DFT results

According to HSE06 on r2SCAN geometries, an In atom (neighbours O at 2.10, 2.12, 2.18, 2.26 and 2.50 Å; nearest metal Ga at 2.99 Å; 1.72 Å from the defect) with the most spin in its sphere at an O vacancy (charge +1; the missing O was bonded to 3 In and 1 Ga; nearest metals In at 1.7 Å, Ga at 2.0 Å, In at 2.5 Å, In at 2.5 Å and Zn at 3.3 Å) in amorphous InGaZnO4 with a low mass density of 5.53 g cm⁻³ (remark: not checked against measurements; a learned potential made the glass; this method's Ga and In couplings were 30 to 70% too small in two measured radicals; the isotropic part lacks core polarization; this form is never the stable one in HSE06) has an isotropic ¹¹⁵In hyperfine coupling of 1979 MHz, a principal ¹¹⁵In hyperfine value (smallest in size) of 1906 MHz, a principal ¹¹⁵In hyperfine value (middle in size) of 1906 MHz and a principal ¹¹⁵In hyperfine value (largest in size) of 2125 MHz.